Calculated properties

formula, method, remark, result
the gas-phase addition WO2Cl2 + SiCl(CH3)3 → WO(Si(CH3)3(O))Cl3, transition-state theory with Eckart tunneling on r²SCAN-D4//ωB97X-D3(BJ), not checked against measurements; may be far slower at low pressure, log10 of the bimolecular rate constant in cm³/(molecule·s) at 100 °C (high-pressure limit) -24.1; log10 of the bimolecular rate constant in cm³/(molecule·s) at 200 °C (high-pressure limit) -22.4; log10 of the bimolecular rate constant in cm³/(molecule·s) at 300 °C (high-pressure limit) -21.2; log10 of the bimolecular rate constant in cm³/(molecule·s) at 400 °C (high-pressure limit) -20.3
gas-phase oxidative addition WCp2 + HCl → WHCp2Cl, transition-state theory with Eckart tunneling on r²SCAN-D4//ωB97X-D3(BJ), "the same calculation in ωB97M-V missed its lab check on rates; needs a change of spin, so may be far slower; overstated, as the saddle lies below the reactants; may be far slower at low pressure; strong spin-orbit coupling is left out", log10 of the high-pressure-limit rate constant (cm³ molecule⁻¹ s⁻¹) for the triplet pathway at 300 °C -9.8; log10 of the high-pressure-limit rate constant (cm³ molecule⁻¹ s⁻¹) for the triplet pathway at 400 °C -10.1
gas-phase abstraction pathway from W(CH3)6 + NH2 to W(CH2)(CH3)5 + NH3, transition-state theory with Eckart tunneling on ωB97M-V//ωB97X-D3(BJ), not checked against measurements, log10 of the bimolecular rate constant in cm³/(molecule·s) at 100 °C (high-pressure limit) -15.4; log10 of the bimolecular rate constant in cm³/(molecule·s) at 200 °C (high-pressure limit) -15.0; log10 of the bimolecular rate constant in cm³/(molecule·s) at 300 °C (high-pressure limit) -14.7; log10 of the bimolecular rate constant in cm³/(molecule·s) at 400 °C (high-pressure limit) -14.4
gas-phase Cl2 activation by MoCl4 through oxidative addition to yield MoCl6, transition-state theory with Eckart tunneling on ωB97M-V//ωB97X-D3(BJ), "this method missed its lab check on rates; needs a change of spin, so may be far slower; may be far slower at low pressure; a path in another spin may be far faster", log10 of the high-pressure-limit rate constant (cm³ molecule⁻¹ s⁻¹) for the triplet pathway at 100 °C -27.4; log10 of the high-pressure-limit rate constant (cm³ molecule⁻¹ s⁻¹) for the triplet pathway at 200 °C -24.5; log10 of the high-pressure-limit rate constant (cm³ molecule⁻¹ s⁻¹) for the triplet pathway at 300 °C -22.5; log10 of the high-pressure-limit rate constant (cm³ molecule⁻¹ s⁻¹) for the triplet pathway at 400 °C -21.0